Computed values

Formula	Space group	Method	Result
beta-VO(PO4)	Pnma	hybrid DFT (HSE06)	theoretical E_gap 3.4 eV
In2SbP	R3m	rev-vdW-DF2	net spin moment 0.0 Bohr magnetons per atom
TlAsSe2	Cm	DFT (r2SCAN)	mass per unit volume 6.72 g/cm³; E_coh per atom 2.74 eV atom⁻¹
Ba3Cu2Sc2O5S2	I4/mmm	DFT (r2SCAN)	mass per unit volume 5.50 g/cm³; decomposition energy (negative if stable) 27 meV atom⁻¹; E_coh per atom 5.65 eV atom⁻¹